Computed values

* amorphous In-Ga-Zn oxide (In:Ga:Zn = 1:4:1), O atom (neighbours Ga at 1.80 Å (which has 4 O), Ga at 1.83 Å (5 O); 2.92 Å from the defect) at an O vacancy holding one H (charge -1; as H on metal; the missing O was bonded to 3 Ga; nearest metals Ga at 1.7 Å, Ga at 1.7 Å, Ga at 1.7 Å, Ga at 3.5 Å and Ga at 3.7 Å): r2SCAN meta-GGA (remark: such values missed their lab check; a learned potential made the glass; metals trap two of the electrons, and in HSE06 such forms are almost never as stable as charge +1) C_Q(¹⁷O) -7.50 MHz, η (EFG) 0.18
* amorphous multicomponent oxide with In, Ga and Zn cations in a mole ratio of 2:1:3, O atom (bonded to 1 In, 1 Ga and 1 Zn at 1.83 to 2.08 Å), defect-free, quenched sample 3: LAK on r2SCAN geometries (remark: such values missed their lab check; a learned potential made the glass) C_Q(¹⁷O) 3.14 MHz
* iridium interstitial in amorphous SnO2, charge -1, Fermi level at mid-gap, mean over cells' lowest sites: HSE06 on r2SCAN geometries (remark: not checked against measurements; a learned potential made the glass; charge or spin leaves the guest in some cells; an electronic state is unsure) formation energy with μ_Ir set to the energy of an isolated Ir atom -3.91 eV
* amorphous multicomponent oxide with In, Ga and Zn cations in a mole ratio of 1:3:2, O atom (bonded to 3 Ga at 1.86 to 1.94 Å), defect-free, quenched sample 6: r2SCAN with semicore states (remark: such values missed their lab check; a learned potential made the glass) C_Q(¹⁷O) 4.60 MHz
* amorphous multicomponent oxide with In, Ga and Zn cations in a mole ratio of 3:2:1, In atom (with a share of the trapped electrons; neighbours O at 2.10, 2.15, 2.20 and 2.30 Å; nearest metal In at 2.84 Å; 2.21 Å from the defect) at an O vacancy holding one H (charge -1; as H on metal; the missing O was bonded to 1 In, 1 Ga and 1 Zn; nearest metals Zn at 1.9 Å, Ga at 1.9 Å, In at 2.2 Å, Ga at 3.2 Å and In at 3.7 Å): r2SCAN meta-GGA (remark: not checked against measurements; a learned potential made the glass; metals trap two of the electrons, and in HSE06 such forms are almost never as stable as charge +1; without the cell's charged background, about 0.2 eV higher per unit of positive charge; with the core hole its sign may differ) initial-state chemical shift of the In 1s binding energy from its mean in the defect-free film 0.16 eV, In 1s binding energy shift without final-state effects, relative to the same atom in the absence of the defect 0.32 eV
* gas-phase abstraction from InF3 by GeH3 to form InF2 and GeH3F: ωB97X-D3(BJ) entropy of reaction at 298 K and 1 bar 4.4 J/(mol K), ΔZPE_rxn 7.9 kJ/mol
* amorphous ternary oxide containing indium and zinc in a mole ratio of 2 to 1, O atom (bonded to 2 In and 1 Zn; 2.77 Å from the defect) at interstitial H (charge -1; as a hydroxyl; nearest metals Zn at 2.4 Å, Zn at 2.5 Å, In at 2.7 Å, In at 2.8 Å and In at 3.0 Å): r2SCAN meta-GGA (remark: such values missed their lab check; a learned potential made the glass; metals trap two of the electrons, and in HSE06 such forms are almost never as stable as charge +1; includes a lasting rearrangement of the glass; the sign means little, as η is near 1) C_Q(¹⁷O) -2.81 MHz, η (EFG) 0.99
* SiH3SiH on a NiSi(010) surface terminated by both Ni and Si atoms (indexed with b < a < c): rev-vdW-DF2 total net Bader charge summed over the adsorbate atoms 0.13 e, adsorption-induced work function change at a coverage of one adsorbate per 1.16 nm² -0.13 eV, highest unscaled harmonic adsorbate frequency ω_max 2125 cm^-1
* NbN (niobium nitride) [#187], nitrogen-site indium (InN): r2SCAN meta-GGA Bader charge on In -0.50 e, In site moment, m(In) 0 μB, trace of the relaxation volume tensor 19.7 Å3, shortest In-Nb interatomic distance 2.44 angstrom, shortest In-N interatomic distance 2.95 angstrom
* Al2SiO5/GaN(0001), N atom (bonded to 3 Ga at 1.93 to 1.95 Å and 1 Ge at 2.03 Å; bonded to the added Ge; 1.6 Å into the GaN from the interface at the Ga face (0001) of GaN) at a Ga dangling bond (backed by three N) with Ge in place of the Ga (charge 0; 0.6 Å into the GaN from the interface at the Ga face (0001) of GaN) in a stack: HSE06 hybrid DFT (remark: one small model of the interface) IAO atomic charge of nitrogen in the electronic ground state -0.85 e
* Ta2N [P-31m], S trapped at a vacancy of Ta: PBEsol on rescaled r2SCAN geometries (remark: not checked against measurements; the lowest interstitial has a host atom off its site, which may take a high barrier to reach; in the undisturbed crystal it would dissolve less, bind to vacancies more strongly and perhaps move faster) common logarithm of the vacancy content per matrix atom that puts half of the S in S–vacancy complexes at 100 °C -39.9, common logarithm of the vacancy content per matrix atom that puts half of the S in S–vacancy complexes at 400 °C -22.5, common logarithm of the vacancy content per matrix atom that puts half of the S in S–vacancy complexes at 800 °C -14.4
* reaction ScCp2* + H* → Sc(Cp)* + CpH* on Sc/Si-terminated ScSi(010) (axes c < a < b): r2SCAN+rVV10//rev-vdW-DF2 (remark: the same calculation in rev-vdW-DF2 missed its lab check; the path's real top is probably higher; only an estimate, as no saddle converged) activation barrier with respect to the separately adsorbed reactants 2.57 eV
* reactant complex of the gas-phase reaction Ru(cyclo[CHCHCHCHN])(EtCp) + C6H5OH → Ru(OC6H5)(cyclo[CHCHCHCHN]) + EtCpH, singlet; second reactant: a molecular model of a phenolic hydroxyl; surface modeled: an oxidised carbon mask, or a resist; EtCpH: 1-ethylcyclopentadiene: PW6B95-D3(BJ)//ωB97X-D3(BJ) (remark: not checked against measurements) H − H(separated reactants) at 298 K -50.4 kJ/mol
* m-HfO2, zirconium-vacancy pair (ZrHf–VO), charge -2, on the O site with 4 Hf at 2.14 to 2.25 Å, atom: Hf with 6 O at 2.11 to 2.24 Å, 2.0 Å from the defect: r2SCAN ΔSCF (remark: such values missed their lab check, which had only other elements; the ground state's spin is unsure; the frozen core may make Hf's shifts 10 to 20% too large; less sure, as charge may have moved towards the hole) ΔEB(Hf 4f) relative to the perfect crystal -2.02 eV, screening contribution to the Hf 4f binding-energy shift with respect to the pristine crystal -1.02 eV
* bare tungsten (110) substrate, band of the antisymmetric deformation of CH3 bonded to N (the higher in wavenumber of 2 such; 2 modes per cell) at the reacting site after the step SiMe3(NMe2) → SiMe3* + NMe2*, 1.1 nm² cell: rev-vdW-DF2 (remark: not checked against measurements; the product may have lower forms) out-of-plane IR intensity per cell 6.1 km/mol
* MoS2 (molybdenum sulfide), S recoil, 2H polytype, bonded to 3 Mo, 150-atom cell at 0 K, at r2SCAN+rVV10's lattice, kicked along [-0.11 -0.89 1 -0.55], 104° from pointing at a bonded neighbour, on a line that passes 1.1 Å from the S atom 4.7 Å ahead, one trajectory after a recoil of 14.3 eV: r2SCAN meta-GGA (remark: not checked against measurements) maximum potential energy along the trajectory relative to the perfect crystal 11.22 eV